Simulation summary

| crystal | symmetry | theory | net magnetic moment μ [μB/atom] |
|---|---|---|---|
| Bi$_{2}$SbS$_{3}$ | P$\bar{3}$m1 | vdW-DF-cx | 0.00 |